Task: estimate the r2SCAN result for Bi₂PtLi (P3̄m1).
Answer: distance between the nearest lithium and platinum atoms 2.79 angstrom and distance between the nearest platinum and bismuth atoms 2.82 angstrom

Q: What does r2SCAN give for Mo₅Sc (Cmmm)?
A: The nearest-neighbour Mo–Mo distance is 2.65 angstrom and the distance between the nearest scandium and molybdenum atoms is 2.80 angstrom.